Simulation summary

Within r2SCAN, MAX-phase Ta2GaC (20-21) is found to have a surface energy γ of 2.23 J/m^2.
Within HSE06, on the structure from r2SCAN+U, of the electrons alone, at long wavelengths, Ba3Mo2O7 (I4/mmm, #139) is found to have a birefringence δ of 0.093 and a refractive index of 2.432.
InTi3N2 (P6_3/mmc, #194) was studied in r2SCAN, where its proportion of the positive part of the thermal expansion coefficient α at 300 K cancelled by phonons with Grüneisen parameter γ < 0, from the r2SCAN functional equals 0.00 % and its mean linear thermal expansion coefficient at 300 K within the full quasi-harmonic approximation (r2SCAN) equals 8.8 10⁻⁶/K.
CdBeGe2N4 (103) (I-4, #82) was studied in r2SCAN (remark: may be polar), where its surface energy γ equals 1.90 J/m^2.
Within r2SCAN, Al2GeSe (Pna2_1, #33) is found to have a bulk elastic modulus of 63 GPa.
Within r2SCAN, Lu2HgO4 (P-3m1, #164) is found to have a shear modulus of 20 GPa and a Young's modulus (Y) of 56 GPa.
ordered Mg0.5Cd0.5GeP2 (I-4, #82) was studied in evGW0 from r2SCAN, where its evGW0 direct band gap equals 2.36 eV.
Ba2As2O7 (P-1) was studied in PBE0, where its magnetic moment per atom equals 0.00 μB per atom.
Fe8Si (I4/mmm, #139) was studied in r2SCAN, where its maximum local moment m_max equals 2.75 μ_B, its magnetization equals 2.27 T, its Fermi-level spin polarization magnitude equals 50 % and its energy gain of the FM state over the most stable alternative spin configuration equals 108 meV per magnetic atom.
The (20-3) surface of Dy3Sc2S7 (C2/m) was studied in r2SCAN, where its work function equals 4.04 eV.
Cs2TeO4 (Pnma, #62) was studied in r2SCAN+rVV10, where its ΔH_f equals -1.58 eV/atom.
Ca(SH)Br (P6_3mc, #186) was studied in r2SCAN+rVV10, where its V/N equals 24.4 Å^3/atom.
CuNpTe2 (P21/c) was studied in PBEsol, where its ΔE(f → empty bands) in the Hubbard-I limit equals 2.0 eV.
Within r2SCAN, alpha-Zn3V2O8 is found to have a low-frequency dielectric constant of 13.1.
Within r2SCAN+rVV10, LaSnBi (021) (Cmcm, #63) is found to have a work function of 4.35 eV.
Within r2SCAN, Mg6Sn2Ge (P-3m1) is found to have a calculated band-gap energy of 0.26 eV.
Within r2SCAN, BaZr2O5 (021) (Cmcm, #63) is found to have a surface energy γ of 0.89 J/m^2.
Within AMSET without the carriers' screening of phonons (r2SCAN's bands fitted to HSE06's, with spin-orbit coupling), Ga4SnSb2Se (I-42m, #121) is found to have a POP share of the total hole scattering rate at 300 K (pure crystal) of 85 %, a thermoelectric power factor (PF) anisotropy ratio, best/worst axis, with hole doping optimized for the best axis (AMSET, T = 300 K) of 1.1, an AMSET best-axis power factor S²σ at optimal hole doping at 300 K of 18.2 μW/(cm K²), a σ (p = 10¹⁹ cm⁻³, 300 K, AMSET) of 251 S/cm and an AMSET-calculated mobility at 300 K for a hole concentration of 10¹⁹ cm⁻³ of 156 cm² V⁻¹ s⁻¹.
Within r2SCAN, PrPtIn (P-62m, #189) is found to have a V/N of 23.4 Å^3/atom.
Within r2SCAN+rVV10, In2Ga (112) (I4/mcm, #140) is found to have a surface energy γ of 0.57 J/m^2.
Li3LuP2 (P-3m1) was studied in HSE06, where its calculated smallest valence-to-conduction band separation at the same k-point equals 2.01 eV.
Within at 0 K, r2SCAN+rVV10, ordered ZnTe0.25Se0.75 (R3m, #160) is found to have a largest component of the clamped Pockels tensor of 3.07 pm/V, a maximum clamped electro-optic figure of merit n³r of 54.6 pm/V and a n³r^S/ε in the optimum orientation (ε ∥ applied field) of 5.66 pm/V.
Y5ZrN4 (C2/m) was studied in r2SCAN, where its crystal density equals 5.63 g/cm³, its formation energy ΔE_cp relative to the most competing phases equals 87 meV per atom, its cohesion energy equals 6.04 eV/atom and its D(E_F) equals 0.32 per eV per atom.
Within strained cells' levels (r2SCAN, without spin-orbit coupling), Ga2Te2Se (Cc) (temperature: 600, bands: hse06, carriers: electrons, doping: 19) is found to have a deformation potential constant E_1 for electrons of 2.1 eV.